First-principles data

formula & space group & system & measured & method & result \\
\hline
Zn₅Pb₂S₅Te₂ & R3m, no. 160 & constrained to the Cd₂Zn₅S₅Te₂ lattice & - & DFT-HSE06 & calculated E_g^dir 1.400 eV \\
LuScB4 & Pmmm & - & - & DFT-PBEsol & mean atomic volume 10.4 Å^3/atom \\
RuLaAs₂ & R3̄m, no. 166 & - & - & PET-MAD-S 1.6 (machine-learned potential) & mean atomic volume 20.4 Å^3/atom \\
β-Si₃N₄ & - & under uniaxial strain of -0.75% in the [112̄0] direction & unstrained Si3N4 (c (cubic), Fd-3m): band gap = 4.8 eV & DFT-r2SCAN & calculated E_g^dir 5.187 eV \\